1. brookite TiO2, shear strain of +6.75% between the [100] and [001] directions: LDA calculated direct gap E_g,dir 2.317 eV; vs experiment: unstrained TiO2 (brookite, Pbca): band gap = 3.2 eV
2. ZrBaAs2O8 [C2/m, no. 12]: mBJ calculated direct gap E_g,dir 5.110 eV